r²SCAN+D3(BJ)-ATM gives the point defect v$_{\mathrm{Cu}}^{0}$ (site 4 of 4) in Cu$_{8}$MgY$_{3}$ (space group Cm) (36-atom cell) a DOS within ~0.4 eV of E$_{F}$ of 0.571 states/eV per atom.
HSE predicts that the point defect v$_{\mathrm{Ga}}^{0}$ (site 2 of 3) in Ga$_{4}$La$_{2}$Ni$_{3}$Pd (space group P-4m2) (30-atom cell) has a DOS within ~0.4 eV of E$_{F}$ of 0.607 states/eV per atom.
AM05 predicts that the point defect Ag$_{\mathrm{Mo}}$ in cubic BaMoO$_{3}$ (1 in 8) has a DOS within ~0.4 eV of E$_{F}$ of 0.420 states/eV per atom.
MS0 predicts that Rb2LiCdF6 (space group Fm-3m, #225) has a DOS within ~0.4 eV of E$_{F}$ of 0.511 states/eV per atom.
r²SCAN+SOC predicts that the point defect In$_{\mathrm{Mn}}$ in AlB2-type B$_{2}$Mn (1 in 8) has a DOS within ~0.4 eV of E$_{F}$ of 0.242 states/eV per atom, a total spin magnetic moment of the cell of 3.316 μ_B, a largest atomic spin magnetic moment of 3.426 μ_B and a maximum absolute local orbital moment of 0.006 μ_B.
r²SCAN predicts that the point defect Mn$_{\mathrm{Fe}}$ in FeNi$_{5}$Pd$_{2}$ (space group Pbam) (1 in 4) has a DOS within ~0.4 eV of E$_{F}$ of 0.875 states/eV per atom, a spin polarisation in the vicinity of the Fermi level of -66.64 %, a total spin magnetic moment of the cell of 30.36 μ_B and a largest atomic spin magnetic moment of 3.750 μ_B.
r²SCAN gives the point defect I$_{\mathrm{Se}}$ in rock salt ScSe (space group Fm-3m) (1 in 16) a DOS within ~0.4 eV of E$_{F}$ of 0.632 states/eV per atom.
GGA-PBEsol gives the point defect Al$_{\mathrm{Ge}}$ in Fe$_{3}$Ge$_{2}$NiZr$_{3}$ (space group P31m) (1 in 6) (remark: doubtful: it relaxed to a cell whose proportions differ from the given one's by over 8%) a DOS within ~0.4 eV of E$_{F}$ of 0.927 states/eV per atom, a spin polarisation in the vicinity of the Fermi level of -18.07 %, a total spin magnetic moment of the cell of 3.869 μ_B and a largest atomic spin magnetic moment of 0.957 μ_B.
GGA-PBEsol gives the point defect Al$_{\mathrm{Zn}}$ (4-fold site) in AgBa$_{2}$Sb$_{4}$Zn$_{3}$ (space group C222) (1 in 9) a DOS within ~0.4 eV of E$_{F}$ of 0.261 states/eV per atom.
vdW-DF3-opt2 gives IrCoRhAl4 (space group Amm2) a DOS within ~0.4 eV of E$_{F}$ of 0.417 states/eV per atom.
r²SCAN gives the point defect Al$_{\mathrm{Ni}}$ (next to 1 Co, 1 Ge, 7 Ni and 4 Si) in CoGe$_{2}$Ni$_{7}$Si$_{2}$ (space group Pm) (1 in 14) a DOS within ~0.4 eV of E$_{F}$ of 0.445 states/eV per atom.
MVS gives the point defect v$_{\mathrm{Pt}}^{0}$ in Ca$_{3}$Ge$_{4}$Pt$_{2}$Rh$_{2}$ (space group Immm) (33-atom cell) a DOS within ~0.4 eV of E$_{F}$ of 0.374 states/eV per atom.
HSE predicts that the point defect Li$_{\mathrm{Mn}}^{0}$ in LiMn$_{2}$Se$_{6}$Zr (space group P-3m1) (30-atom cell) has a DOS within ~0.4 eV of E$_{F}$ of 0.230 states/eV per atom, a spin polarisation in the vicinity of the Fermi level of 86.42 %, a total spin magnetic moment of the cell of 15 μ_B and a largest atomic spin magnetic moment of 4.068 μ_B.
GGA-PBEsol predicts that the point defect Sn$_{\mathrm{Au}}$ in Au (space group Im-3m) (1 in 54) has a DOS within ~0.4 eV of E$_{F}$ of 0.306 states/eV per atom.
vdW-DF-cx gives Ta substituting for Y in Y2IrPt3Al4 (space group P-4m2) (1 in 8) a DOS within ~0.4 eV of E$_{F}$ of 0.552 states/eV per atom.
MGGAC gives the point defect Ga$_{\mathrm{Pd}}^{0}$ in Ga$_{3}$PdSr$_{2}$ (space group P-6m2) (24-atom cell) a DOS within ~0.4 eV of E$_{F}$ of 0.543 states/eV per atom.